{"formula": "p(2×1)-O/W(110) (0.5 ML, threefold hollow)", "case": "surface W atom (bonded to 2 O and 10 W, and to O of the adsorbate; 1.1 Å below the adsorbate-free surface's top heavy atom) beside the adsorbed product of the step MeOH → OMe* + H* (MeOH dissociates at a bond to H), coverage 0.88 per nm²", "xc": "r2SCAN ΔSCF on r2SCAN+rVV10 geometries", "remark": "its lab check passed, but had no case like this; the product may have lower forms", "W 4f7/2 binding energy (referenced to the Fermi level, calibrated to one measured line) [eV]": 31.94, "W 4f7/2 chemical shift referenced to the substrate's own W 4f7/2 line [eV]": 0.55, "initial-state contribution to the substrate-referenced tungsten 4f7/2 binding-energy shift [eV]": 0.67, "final-state (screening) contribution to the W 4f7/2 binding energy shift from the substrate line [eV]": -0.12}